First-principles data

copper [Fm$\bar{3}$m], foreign W atom on the (100) crystal face, surface: vicinal (9 $\bar{1}$ 1) (no reconstruction), step-edge direction: [011], terrace width: 11.4 Å, coverage: 1 W per 7.6 Å of step, reference: W substituted for top-layer Cu at mid-terrace | PBEsol (remark: not checked against measurements) | site energy (in place of a step-edge Cu atom) 0.33 eV | site energy (in place of a top-layer Cu atom at the step's foot) -0.74 eV | site energy (attached to the step as an adatom, with the extra Cu atom at the bulk's energy) 1.09 eV | site energy (as an adatom on the terrace, with the extra Cu atom at the bulk's energy) 1.97 eV
Al substituting for Cu at the (112)[1-10] symmetric tilt grain boundary in θ-CuAl2, 1.21 solute atoms per nm² | PBEsol + Landauer transport (remark: the same calculation in r2SCAN missed its lab check on pure metals' clean boundaries; may include another fault beside the boundary; a lower structure may exist; may not be converged) | specific resistance added to the clean boundary's 0.021 fΩ m² | specific resistance 0.537 fΩ m² | mean electron reflection probability 35.5 % | Landauer conductance per area 0.6623 ×10¹⁵ S/m²